HSE06 gives Cd substituting for Pb (14-fold site) in Li8Pb3 (C2/m) (1 in 9) a DOS near EF (about ±0.4 eV) of 0.222 states/eV per atom.
r²SCAN gives Sn7Ge6Si3 (Pm, monoclinic) a length of lattice vector a of 5.951 Å, a lattice parameter b of 4.250 Å and a length of lattice vector c of 17.21 Å.